## non-crystalline Ga-Zn oxide of metal composition Ga:Zn = 5:1, Ga atom (bonded to 5 O; 3.48 Å from the defect) at an O vacancy holding one H (charge +1; as H on metal; the missing O was bonded to 2 Ga and 1 Zn; nearest metals Ga at 2.0 Å, Ga at 2.0 Å, Zn at 2.6 Å, Ga at 3.1 Å and Ga at 3.3 Å)
DFT-r2SCAN results
remark: such values missed their lab check; a learned potential made the glass; the sign means little, as η is near 1
quadrupole coupling C_Q of ⁷¹Ga: 17.1 MHz
field-gradient asymmetry η: 0.99

## non-crystalline In-Ga oxide of metal composition In:Ga = 1:5, Ga atom (bonded to 4 O; 3.39 Å from the defect) at an O vacancy (charge 0; the missing O was bonded to 2 In and 2 Ga; nearest metals Ga at 1.0 Å, Ga at 2.2 Å, In at 2.2 Å, In at 2.8 Å and Ga at 3.2 Å)
HSE06 on r2SCAN geometries results
remark: such values missed their lab check; a learned potential made the glass
quadrupole coupling C_Q of ⁷¹Ga: -8.8 MHz